Computed values

At the RPBE level, Pt2MnGa (space group Fm-3m) shows a net moment of 1.0 μB/atom.
At the DFT-PBEsol level, a 2D form of NiO shows a net moment of 0.5 μB/atom.